First-principles data

crystal, case, theory, remark, adsorption energy before reaction (negative if bound) [eV], ΔE_rxn from the separated reactants to the separated products [eV], "reaction energy from separated reactants to separated products, best site found [eV]", "energy of the adsorbed products relative to the separated reactants, before desorption [eV]"
SiO2(101) surface (α-cristobalite) bearing 4.9 OH/nm² as single silanols, "reaction O-Ni(dmamp)* + H2O → O-Ni(OH)* + Hdmamp (co-reactant's ligand exchange; following O-H* + Ni(dmamp)2 → O-Ni(dmamp)* + Hdmamp; the grafted Ni is bonded to one O and one OH of the surface; dmamp = 1-dimethylamino-2-methyl-2-propoxo), 1.63 nm² cell", HSE06-D3(BJ)//r2SCAN+rVV10, not checked against measurements; its electronic state is in doubt; the reference surface isn't in its lowest form; the reference surface relaxed to a lower form, -0.36, 1.25, 0.98, -0.06